Compound  Symmetry  Method  Fraction of the lattice thermal conductivity due to wave-like tunneling at 300 K with the HSE06 hybrid functional [%]  HSE06 average phonon linewidth-to-frequency ratio at 300 K [%]
NiSO4  Cmcm  Boltzmann equation in the hybrid HSE06  3.09  1.6
CsNiFeF6  Imma  Boltzmann equation in the hybrid HSE06  37.94  5.2